First-principles data

- Ni7Ir2Cu2 (space group P-1): r2SCAN principal component of the electric field gradient at the iridium site 1.88 ×10²¹ V/m², Ir-site field-gradient asymmetry parameter 0.02, magnitude of CQ(Ir) 37.1 MHz, highest Ir NQR frequency 18.5 MHz
- Sr2CaLaPt (space group P4/mmm, #123): r2SCAN principal component of the electric field gradient at the lanthanum site -8.33 ×10²¹ V/m², magnitude of CQ(La) 41.5 MHz, highest La NQR frequency 8.89 MHz